Formula, Symmetry, Case, Theory, Remark, Result
cubic CaPtGe, "P213, cubic", "(001) face, slab thickness = 12.9 Å", r²SCAN, -, average nearest-neighbor distance 2.602 Å; vertical distance between the film's topmost and bottommost nuclei 12.15 Å; shortest interatomic distance 2.364 Å
rhombohedral Bi2Se2Te, "R3m, rhombohedral", "2D sheet, 2-layer slab", r2SCAN+D4, -, energy of cleavage 0.3 J m⁻²
monoclinic In2Sb2Se3Te3, "C2/m, monoclinic", "2D sheet, 1L", r2SCAN+D4+SOC, -, D(E) averaged from about 0.2 eV below to about 0.2 eV above E_F 0.398 states/eV per atom
3R β-CuCNS, "R3m, rhombohedral", "Cu-site Ni (NiCu), substitution level 1/8", vdW-DF2, "doubtful: the moment doesn't fit the electron count, so bands are partly filled on this k-mesh", total magnetic moment per cell 0.850 μ_B; maximum atom-resolved spin moment 0.539 μ_B
rocksalt ScSe, -, "Sc-site Ge (GeSc), substitution level 1/16", WC, -, D(E) averaged from about 0.4 eV below to about 0.4 eV above E_F 0.622 states/eV per atom
triclinic SrSi7P10, "P1, triclinic", "P-site Ge (GeP) (site 3 of 10), substitution level 1/20", HSE, -, theoretical largest gap near E_F 0.735 eV; theoretical E_gap (HOMO-LUMO) 0.735 eV; total magnetic moment per cell 1 μ_B; maximum atom-resolved spin moment 0.251 μ_B
orthorhombic Au4CdSb3, "Cmmm, orthorhombic", -, r²SCAN, -, density 11.49 g/cm³; average nearest-neighbor distance 2.834 Å; Cd–neighbour distance averaged over the 6 closest atoms 2.841 Å
hexagonal Ru2B3, "P63/mmc, hexagonal", "B-site Se (SeB) (6-fold site), substitution level 1/24", r2SCAN+SOC, doubtful: it includes the strain energy of another functional's geometry, substitution energy E_sub 4.2 eV